DFT results

Within DLPNO-CCSD(T)/CBS//B3LYP-D4 plus ωB97M-V/SMD solvation, the aqueous-phase reaction of F⁻ with SiH₂(SiH₃)-SiH₃ (Si cluster model) that breaks the Si-Si bond (1 further explicit water, etchant at 1 mol/L, associative path) (remark: this method missed its lab check; no saddle was found, so a constrained structure stands in for it; with so few waters the separated reactants lie too high, so the etchant seems too reactive) is found to have a free energy of the Si–O bond-forming transition state TS3 relative to the isolated reactants at 25 °C of 63.9 kJ mol⁻¹.

An O atom (bonded to 1 In and 3 Zn; 3.27 Å from the defect) at an O vacancy (charge 0; the missing O was bonded to 1 In, 1 Ga and 2 Zn; nearest metals Zn at 1.6 Å, Ga at 1.8 Å, Zn at 1.8 Å, In at 2.9 Å and Zn at 3.4 Å) in amorphous In-Ga-Zn oxide (In:Ga:Zn = 2:1:2) was studied in DFT-r2SCAN (remark: not checked against measurements; a learned potential made the glass; with the core hole its sign may differ), where its initial-state O 1s core-level binding energy shift relative to the O average in the defect-free film equals 0.13 eV and its initial-state contribution to the O 1s binding energy shift, referenced to the same atom with no defect present equals -0.04 eV.

Mg3Hg (P63/mmc) (r2SCAN structure) was studied in PBEsol + Boltzmann transport with a constant mean free path (remark: the same calculation in r2SCAN missed its lab check), where its apparent carrier density 1/(e·abs(⟨RH⟩)) at 295 K equals 1.81 ×10²² cm⁻³ and its ratio of Hall mobility to mean free path (in nm) at 295 K equals 2.00 cm² V⁻¹ s⁻¹.

Within r²SCAN+rVV10, one Ar atom in amorphous Al3O3N (at one cell's bottleneck, in a ring of 6 Al, 1 N and 5 O atoms, centred 1.33 Å from the nearest atom of the undisturbed glass, closest contact Ar to O 2.58 Å, at the transition state) (remark: a learned potential made the glass; bonds of the glass change; a lower path may be missing) is found to have a highest harmonic frequency of the guest (host atoms fixed) of 260 cm^-1 and a 2nd highest harmonic frequency from the guest-only partial Hessian of 230 cm^-1.

gaseous MoSCl (name: chlorosulfidomolybdenum) was studied in r²SCAN-D4//ωB97X-D3(BJ) (remark: not checked against measurements), where its vertical IP equals 8.60 eV, its adiabatic ionization energy equals 8.25 eV, its vertical first electron affinity equals 1.71 eV, its adiabatic electron affinity (EA_a) equals 1.96 eV and its vertical detachment energy (VDE) of the anion equals 2.09 eV.

Within PBEsol on r²SCAN+rVV10 geometries, a slab model of the antipolar orthorhombic Pbca HfO₂ (001) surface (free-standing, 6 cation layers) (each surface loses 2 O per 52 Å² cell and gains 2 F per O lost, hkl referred to a 10.0 × 5.2 × 5.0 Å cell) (remark: not checked against measurements) is found to have an E_surf (mean of both faces, relative to the crystal and free HF and H2O at 0 K) of 0.28 J/m2, an E_form referenced to monoclinic P21/c bulk and free molecular HF and H₂O at 0 K of 118.7 meV per cation, a ΔE_bulk of the parent phase relative to the m-phase (P21/c) of 42.3 meV per cation, an E(products) − E(reactants) per O replaced by 2 F when the clean slab reacts with HF and liberates H₂O of -2.415 eV and an absolute vacuum-level difference between the two surfaces of 0.00 eV.

vacant O site near the boundary between non-crystalline HfO₂ and non-crystalline Al₂O₃ (d = 5.1 Å from interface 2 into a-Al₂O₃, local coordination 3 × Al) was studied in DFT-HSE06 (remark: one site in one model; shallow levels aren't counted; a lower structure may be missing), where its energetically favored charge state with the Fermi level at the top of the valence band of amorphous HfO₂ equals 2 e and its stable charge state with the Fermi level at the conduction band minimum of a-HfO₂ equals 0.00 e.

Ti-substituted In₂O₃ (Ia-3, 6.25% of the In sublattice, dopant concentration 1.9×10²¹ cm⁻³) (periodic array of neutral dopants, site beside 6 O, at the undoped r2SCAN lattice, a competing form, moved to the site beside 6 O, site symmetry -3) was studied in DFT-r2SCAN (remark: not checked against measurements), where its energy relative to the preferred form with site symmetry 2 equals 0.17 eV, its mean radius R1 of the first coordination shell of Ti equals 2.007 Å and its off-site displacement of the titanium atom equals 0.00 Å.

A Si atom (in C2H6Si; bonded to 2 C, and to 3 Co of the surface) of reacted SiMe3Cl (split into C2H6Si (on Co), CH3 (on Co) and Cl (on Co)) on pristine Co(0001) (surface coverage 1.19 nm⁻²) was studied in r²SCAN+rVV10 (remark: other products may be lower), where its shortest Si-C bond distance equals 1.89 Å, its distance from Si to its farthest bonded C neighbor equals 1.90 Å, its shortest Si–Co_surf bond distance equals 2.26 Å, its longest Si–Co(surf) bond length equals 2.50 Å and its vertical offset Δz from the highest non-H atom of the pre-adsorption surface equals 1.9 Å.

Within rev-vdW-DF2, the Si-terminated NbSi₂(10-12) surface with one Si atom at 0.4 Å depth replaced by Br (relaxed Br position: off-site) (remark: this method missed its lab check on pure metals) is found to have a Br_Si defect formation energy with chemical potentials fixed by gas-phase HBr minus ½ H₂ for Br and the elemental solid for Si of -1.28 eV and a segregation energy ΔE_seg referenced to a like site 4.1 Å beneath the surface (negative values favour this site) of -3.95 eV.

An O atom (neighbours Zn at 1.88 Å (which has 4 O), Ga at 1.93 Å (5 O), Zn at 1.93 Å (4 O)) in a-InGaZnO₄ cooled at a rate of 3 × 10¹² K/s (pristine, quenched model 3, 1 eV broadening, energies calibrated against the measured ZnO peak) was studied in r²SCAN with half a core hole (remark: not checked against measurements; a learned potential made the glass), where its O K-edge σ_abs at peak 1 of 3 equals 1.15 Mb, its maximum cross-section σ_max of O K-edge absorption peak 2 of 3 equals 0.82 Mb and its peak absorption cross section σ_peak at the oxygen K edge (3rd peak out of 3) equals 0.62 Mb.

acetylacetone (enol) adsorbed on bare θ-TaN(0001), ending in Ta (associative (non-dissociative) adsorption at 1.12 nm⁻²) was studied in vdW-DF2 (remark: the same calculation in r2SCAN+rVV10 missed its lab check; the surface is metastable, as it has a lower form), where its binding energy to the surface (negative if bound) equals -2.64 eV.

ZnEt2 adsorbed on a free monolayer of MoS2 (associative (non-dissociative) adsorption at 0.72 nm⁻²) was studied in r²SCAN+rVV10, where its E_def,surf equals 0.00 eV, its distortion energy of the adsorbate, E_dist,ads equals 0.01 eV, its adsorbate-slab interaction energy, excluding deformation energies equals -0.52 eV and its nonlocal dispersion component of E_ads equals -0.37 eV.

the gas-phase reaction BMe3(C2H4) → BMe3 + C2H4 was studied in PBE0-D3(BJ) (remark: a ligand is only loosely held), where its closest B···C distance to the leaving ligand in the undissociated reactant equals 3.477 Å, its r_max(B–C), leaving ligand, reactant equals 3.484 Å, its total Wiberg-Mayer bond index to the leaving ligand equals 0.00, its net charge on the dissociating ligand in the undissociated reactant from Bader analysis equals 0.01 e and its vertical electronic dissociation energy (unrelaxed fragments) equals 10 kJ mol⁻¹.

Within HSE06 on r²SCAN geometries, an O atom (bonded to 2 In and 2 Ga; 2.94 Å from the defect) at an O vacancy holding one H (charge -1; as H on metal; the missing O was bonded to 3 Ga; nearest metals Ga at 1.9 Å, Ga at 2.0 Å, Ga at 2.6 Å, Ga at 3.2 Å and Ga at 3.4 Å) in amorphous ternary oxide containing indium and gallium in a mole ratio of 1 to 5 (remark: such values missed their lab check; a learned potential made the glass; metals trap two of the electrons, and in HSE06 such forms are almost never as stable as charge +1; the sign means little, as η is near 1) is found to have a ¹⁷O quadrupolar coupling constant C_Q of -2.19 MHz.

Within a collision-limit estimate on ωB97M(2)//PBE0-D3(BJ), the gas-phase reaction TaCl2(OiPr)3 → TaCl2(OiPr)2 + OiPr (remark: not checked against measurements) is found to have a log10 of the upper-bound first-order rate constant (s⁻¹) in the high-pressure limit at 200 °C of -28.0, a log10 of the upper-bound first-order rate constant (s⁻¹) in the high-pressure limit at 300 °C of -19.5 and a log10 of the upper-bound first-order rate constant (s⁻¹) in the high-pressure limit at 400 °C of -13.5.

Within DFT-PBEsol, the anatase polymorph of TiO₂ (epitaxial (001) film at -2% misfit strain, I41/amd symmetry, undistorted anatase axes with a ≤ b, single-domain state at 0 K, strain held fixed) (remark: the same calculation in r2SCAN+rVV10 missed its lab check) is found to have a large-signal εr (E ⊥ film plane, ±1 MV/cm) of 29.1, a change in out-of-plane polarization from 0 to 1 MV/cm of 2.49 μC/cm2 and an energy stored per unit volume at a through-thickness field of 1 MV/cm of 1.24 J/cm³.

Within r²SCAN+rVV10 on rescaled rev-vdW-DF2 geometries, Sn in place of one Si atom 4.4 Å below the Si-terminated C54-TiSi2(111) surface (axes a < b < c) (remark: the same calculation in rev-vdW-DF2 missed its lab check on pure metals; the clean surface is partly reconstructed) is found to have an impurity formation energy E_form for Sn in place of Si, relative to the elemental solids α-Sn and Si of 1.35 eV.

Within transition-state theory on r²SCAN+rVV10, the reaction BuNH2 → C4H10N* + H* (by C-H scission, with the H going to the surface's N; BuNH2 = butylamine) on bare TiN(100) (1.16 nm² cell, gas at 10 Pa) (remark: this method missed its lab check on sticking probabilities; with estimated vibrations) is found to have a log10 A (s⁻¹), reaction from the adsorbed state, 250 °C of 12.7 and a log10 of the rate constant from the adsorbed state in s⁻¹ at 250 °C of 1.2.

Within r²SCAN+rVV10, Ga(iPr)3 adsorbed on bare Cu(111) (coverage 0.67 per nm², intact) (remark: at best metastable, as a reacted form is lower in r2SCAN+rVV10) is found to have an E_def,surf of 0.04 eV, a distortion energy of the adsorbate, E_dist,ads of 0.79 eV, an adsorbate-slab interaction energy, excluding deformation energies of -2.17 eV and a nonlocal dispersion component of E_ads of -0.91 eV.

Within DFT-PBEsol, interstitial H in 2H-WS2 (P63/mmc) (2H polytype, at the measured lattice, charge +1, D3h symmetry, local vibrational mode: the highest of 3, 2-fold degenerate) is found to have a harmonic vibrational frequency of 1584 cm^-1.

Within r²SCAN-D4//ωB97X-D3(BJ), gaseous Hf(OEt) (name: ethoxohafnium) (remark: not checked against measurements) is found to have a vertical IP of 6.15 eV and an adiabatic ionization energy of 6.01 eV.

Within r²SCAN ΔSCF on r²SCAN+rVV10 geometries, a C atom (in C5O5W; bonded to O and W, and to 3 Rh of the surface) of the adsorbed product of the step W(CO)5* → W(CO)4* + CO* (earlier: W(CO)6 dissociates at its bond to CO) on pristine Rh(111) (surface coverage 1.01 nm⁻²) (remark: its lab check passed, but had no case like this; the product may have lower forms) is found to have an EB(C 1s) (EF = 0, calibrated to one experimental line) of 285.24 eV.

a vdW heterobilayer (top layer HfS₂, bottom layer ZrS₂, 0° twist, AbC AbC stacking) (stacking written from the bottom layer up, anion sites capitalized, lattice mismatch fully accommodated by strain) was studied in rev-vdW-DF2 (remark: not checked against measurements), where its VBM relative to the vacuum level above equals -6.511 eV and its conduction band edge Ec relative to the vacuum level on the upper side equals -5.495 eV.

The band of the Si-H stretch of SiH3 bonded to Si (one mode per cell) at the reacting site after the step SiH4(g) → SiH3* + H* (at the two atoms of one dimer (bare Si and bare Si)) on clean Si0.5Ge0.5(001)-2×1 (A_cell = 2.5 nm²) was studied in r²SCAN+rVV10 (remark: not checked against measurements; this method's intensities are noisy on Si and Ge, and weak ones by twofold or more; the product may have lower forms), where its infrared intensity I⊥ (per cell, field perpendicular to the surface plane) equals 19 km/mol.

V(B) in c-boron nitride (charge -1, spin 1, about Cs symmetry, nucleus: B with 4 N at 1.52 to 1.59 Å, 1.52 Å from the atom with the most spin, mean of 4 alike) was studied in r²SCAN on HSE06 geometries (remark: in a test radical the isotropic part was over 25% off the all-electron value), where its ¹¹B isotropic HFCC equals -10.0 MHz and its axial part b of the boron-11 hyperfine tensor (where A∥ = a + 2b) equals 1.39 MHz.

Si-Si bond breaking by a pair of HF molecules in water for silicon modeled as a Si(SiH₃)F₂-SiH₃ cluster (1 M pre-complexed etchant, +3 explicit H2O, associative route) was studied in PBE0-D3(BJ)/SMD//B3LYP-D4 (remark: this method missed its lab check), where its ΔG‡(25 °C, largest rise from reactants or any earlier minimum) equals 92.9 kJ mol⁻¹ and its log10 of the Eyring rate constant per bond (s⁻¹) at 25 °C and 1 M preassociated etchant equals -3.5.

the Σ33 (714)[11-2] STGB in CsCl-type RhAl was studied in DFT-PBEsol (remark: not checked against measurements), where its work of separation (W_sep) equals 3.17 J/m2.

aqueous [Ga(C2H8N2)2(H2O)2]³⁺ (octahedral, singlet, ligand bound by 4 amine N; ligand, in any protonation state: ethylenediamine) was studied in ωB97M-V/SMD//B3LYP-D4 with no outer waters, where its Ga partial atomic charge (IAO) equals 1.24 e, its mean intrinsic atomic orbital charge per ethylenediamine ligand equals 0.65 e, its IAO charge per coordinated H2O (avg.) equals 0.23 e and its intrinsic atomic orbital (IAO) charge of the most positive hydrogen equals 0.447 e.

Co₂MoB₄ (Immm) (structure optimized with r2SCAN, axes chosen so that c > b > a) was studied in r²SCAN + Boltzmann transport with a constant mean free path (remark: this method missed its lab check; a component's sign depends on the scattering that is assumed), where its ordinary RH at 295 K (H ∥ a, low-field limit, negative if electron-like) equals -1.08 ×10⁻¹⁰ m³/C, its ordinary low-field Hall coefficient RH for B ∥ b at 295 K (negative for electrons) equals -2.01 ×10⁻¹⁰ m³/C, its low-field ordinary Hall coeff. (295 K, B ∥ c, n-type negative) equals -1.02 ×10⁻¹⁰ m³/C and its orientationally averaged weak-field ordinary Hall coefficient at 295 K equals -1.37 ×10⁻¹⁰ m³/C.

Within r²SCAN-D4//ωB97X-D3(BJ), Br atom elimination from GeH₂Br₂ upon gas-phase electron capture to leave the GeH₂Br⁻ anion (remark: not checked against measurements) is found to have a 0 K thermochemical limit for the reaction of 1.08 eV.

Within PBEsol ΔSCF on r²SCAN+rVV10 geometries, a C atom (in C12H13Ru; bonded to 2 C and Ru, and to Ru of the surface) of reacted (benzene)(1,3-cyclohexadiene)ruthenium (split into C12H13Ru (on Al and Ru) and H (on Ru)) on clean (110)-oriented RuAl surface (surface coverage 1.00 nm⁻²) (remark: its lab check passed, but had no case like this; other products may be lower) is found to have an EB(C 1s) (EF = 0, calibrated to one experimental line) of 284.38 eV.